Crystal  Symmetry  System  Method  Remark  Result
W adatom on Ir(100)  -  -  r2SCAN+rVV10  -  nearest-neighbor Ir distance at the lowest-energy site 2.44 Å; vertical adatom height in the most favourable adsorption site, referenced to the clean surface's outermost atom 1.58 Å; Bader partial charge at the energetically preferred site 0.92 e; absolute Hirshfeld spin moment of the adatom at its most stable site 0.00 μ_B
OH-terminated amorphous SiO2 (4.1 OH nm⁻²)  -  gain peak (mostly the C-H stretch of CH bonded to two C) in the infrared difference spectrum (after less before, reacting groups only, field normal to the surface, 20 cm-1 line width) of the step O-H* + SiPh(OMe)3 → O-SiPh(OMe)2* + MeOH, 1.5 nm² supercell  r2SCAN+rVV10  not checked against measurements; one small patch, and a learned potential made the glass; the product may have lower forms  IR intensity gain per cell, expressed as a single line of equal peak height 1.9 km/mol
cubic V  Im-3m  -  LAK  not checked against measurements  total Fermi surface area, summed over both spins 83.7 Å⁻²; average Fermi velocity 4.79 ×10⁵ m/s; Fermi-level DOS per atom 1.59 states/(eV atom)
substitutional bromine impurity on a host site 2.2 Å below the stepped (211) face of rhodium  -  -  BEEF-vdW on rescaled rev-vdW-DF2 geometries  the same calculation in rev-vdW-DF2 missed its lab check on pure metals  reaction energy for substituting Br for Rh, consuming HBr(g) and yielding ½ H2(g) and Rh(s) 2.87 eV; energy change on moving the impurity to this site from an equivalent site 4.5 Å below the surface -0.41 eV
gaseous BiPh3⁺  -  doublet, cation of: triphenylbismuth  ωB97X-D3(BJ)  -  energy of zero-point vibrations 7.451 eV
an uncharged 180° domain wall in an NbOI2-type monolayer of NbOBr2  -  started within a pair of chains, two walls per 2 cells  r2SCAN+rVV10  not checked against measurements; the wall may be at a saddle, and functionals differ widely  σDW (negative if stripe domains are more stable) 0.92 meV/Å; ratio of the peak polar displacement between domain walls to that of the monodomain layer 0.96
C2H5(a) → CH3(a) + CH2(a) at the Al-terminated Al3Ta(110) surface  -  -  harmonic transition-state theory on optB88-vdW//rev-vdW-DF2  the same calculation in rev-vdW-DF2 missed its lab check on barriers  log10 k_fwd (s⁻¹) at 200 °C -7.6; log10 k_fwd (s⁻¹) at 300 °C -4.0; log10 k_fwd (s⁻¹) at 400 °C -1.5; log10 kb (s⁻¹ per site, unit coverages) at 300 °C -4.1
CCCHCHCCHO(ads) on Mo(111)  -  -  r2SCAN+rVV10//rev-vdW-DF2  the same calculation in rev-vdW-DF2 missed its lab check  formation energy E_f with respect to gaseous CH4, H2O and H2 5.13 eV
a-Si3N4 surface bearing 4.3 NH2 groups and 4.3 NH groups per nm²  -  reaction N-H* + Hf(NMe2)4 → N-Hf(NMe2)3* + HNMe2 (Hf(NMe2)4 = tetrakis(dimethylamido)hafnium) at a full inhibitor layer of butyltrihydroxysilane (bound by Si(nBu)(OH)3 + NH2* → SiC4H11O3* + NH3; 3.4 per nm²), less one molecule per cell,, 1.16 nm² surface unit cell  ωB97M-V//r2SCAN+rVV10  not checked against measurements; its edge-sharing tetrahedra may be unusually reactive; one patch of a glass that a learned potential made; the reference layer relaxed to a lower form; the slab has a lower form  E(adsorbed products) − E(separated reactants) -0.54 eV
one Cs atom on a perfect, vacancy-free 1T-PtSe2 ML sheet (freestanding)  -  -  HSE06+rVV10 on r2SCAN+rVV10 geometries  not checked against measurements; may not be converged  cross-layer diffusion barrier starting at the landing site 6.39 eV
cubic W  Im-3m  W vacancy (V(W)) diffusion, self-diffusion  RPBE on r2SCAN geometries  not checked against measurements  migration energy for three-dimensional diffusion 1.68 eV
Si  -  interstitial Zn atom, charge 0, atom: Zn with 10 Si at 2.45 to 2.77 Å, part of the defect  r2SCAN ΔSCF  such values missed their lab check, which had only other elements; one k-point can split like atoms by about 0.3 eV  Zn 2p core-level binding energy shift relative to substitutional Zn on the Si site in charge state -2 1.73 eV; initial-state contribution to the Zn 2p core-level shift relative to substitutional Zn on the Si site in charge state -2 1.58 eV; final-state screening term in ΔEB(Zn 2p) relative to Zn_Si(q = -2) 0.15 eV